Compound	Space group	Functional	Result
monoclinic UCu₂Ca₂S₅	C2/m	DFT-r2SCAN	electron mass (at 8° from the normal to the ab plane) 2.5 m_e; electron mass (at 8° from a) 4.6 m_e; electron mass (along b) 5.1 m_e
orthorhombic K₃BF₆	Cmc2₁	DFT-r2SCAN	electron mass (along b) 0.61 m_e; electron mass (along c) 0.62 m_e; electron mass (along a) 0.64 m_e
monoclinic TaInLi₄O₆	C2	DFT-r2SCAN	electron mass (at 6° from a) 0.70 m_e; electron mass (along b) 0.74 m_e; electron mass (at 6° from the normal to the ab plane) 4.9 m_e
triclinic C₁₅H₁₇AgN₂O₂S	P1̄	r2SCAN+rVV10	electron mass (at 11° from the normal to the bc plane) 3.9 m_e; electron mass (at 7° from b) 20 m_e
tetragonal NpBa₂TlF₈	I4̄m2	DFT-r2SCAN	electron mass (in the ab plane) 2.8 m_e; electron mass (along c) 41 m_e
monoclinic CaTl₂Cs₂Cl₆	C2/m	r2SCAN+rVV10	electron mass (along [101]) 0.73 m_e; electron mass (along b) 0.86 m_e; electron mass (at 11° from [10−1]) 2.0 m_e
triclinic C₂₈H₂₀N₄O₁₀	P1̄	r2SCAN+rVV10	electron mass (at 2° from c) 4.8 m_e
triclinic RhCoF₆	P1̄	r2SCAN+U	electron mass (at 18° from [1−11]) 3.2 m_e; electron mass (at 21° from [1−1−1]) 4.4 m_e
monoclinic C₇H₈BiBr₃Te	P2₁/c	r2SCAN+rVV10	electron mass (along a) 0.79 m_e; electron mass (along b) 1.5 m_e
tetragonal BeHg₃Te₄	I4̄2m	r2SCAN+rVV10	electron mass (in the ab plane) 0.049 m_e; electron mass (along c) 0.065 m_e
Rb2MoO4	C2/m	DFT-r2SCAN	electron mass (along b) 2.0 m_e; electron mass (along a) 2.2 m_e; electron mass (normal to the ab plane) 48 m_e
C4H6ClN3O4	P21/c	r2SCAN+rVV10	electron mass (along b) 1.9 m_e; electron mass (along a) 4.8 m_e
orthorhombic GaAgP₂S₆	Pbca	r2SCAN+rVV10	electron mass (along b) 0.40 m_e; electron mass (along c) 0.76 m_e; electron mass (along a) 1.1 m_e
monoclinic Ca₂O₂Br₃	C2/m	r2SCAN+rVV10	electron mass (along b) 9.6 m_e; electron mass (along c) 18 m_e
triclinic C₂₄H₂₆N₂O₁₈	P1̄	r2SCAN+rVV10	electron mass (at 4° from a) 3.1 m_e; electron mass (along c) 8.3 m_e
Ag2InGaO4	P-3m1	DFT-r2SCAN	electron mass (in the ab plane) 0.39 m_e; electron mass (along c) 0.26 m_e
rhombohedral LuRbSe₂	R3̄m	r2SCAN+rVV10	electron mass (in the ab plane) 0.43 m_e; electron mass (along c) 0.65 m_e
Sr3BiP	P21/c	r2SCAN+rVV10	electron mass (at 8° from [101]) 0.17 m_e; electron mass (at 6° from [10−1]) 0.19 m_e; electron mass (along b) 0.26 m_e
Cu2MgV2O8	P21/c	DFT-r2SCAN	electron mass (at 17° from [10−1]) 18 m_e; electron mass (along b) 21 m_e
Cs3Eu2Cl9	P-3m1	r2SCAN+rVV10	electron mass (in the ab plane) 5.1 m_e; electron mass (along c) 6.9 m_e
orthorhombic Ce₂OSBr₂	Pmc2₁	r2SCAN+rVV10	electron mass (along a) 1.9 m_e; electron mass (along c) 2.1 m_e; electron mass (along b) 30 m_e
monoclinic PuSrNa₂S₄	P2/m	DFT-r2SCAN	electron mass (along b) 2.4 m_e; electron mass (along c) 2.5 m_e; electron mass (normal to the bc plane) 32 m_e
triclinic C₁₂H₂₁CuN₂Si	P1̄	r2SCAN+rVV10	electron mass (at 5° from c) 1.8 m_e; electron mass (along b) 4.0 m_e; electron mass (normal to the bc plane) 8.9 m_e
monoclinic PuRbF₅	C2/c	DFT-r2SCAN	electron mass (along c) 5.6 m_e